First-principles data

With GGA-PBE, we obtain for SnPbS2 (space group Fd-3m) a volume per atom of 27 Å³ per atom.
Calculations on Sr2ScNbO6 (space group P4/mmm) with GGA-PBE yield a volume per atom of 14 Å³ per atom.
With SevenNet-0 (machine-learned potential), we obtain for Cu3V2Sb4 (space group P63/mmc) (-0.75% uniaxial strain along [1-100]) a volume per atom of 19 Å³ per atom.
Calculations on NbWO4 (space group Cmmm) (-0.8% biaxial strain in the (001) plane) with GGA-PBE yield a volume per atom of 12 Å³ per atom.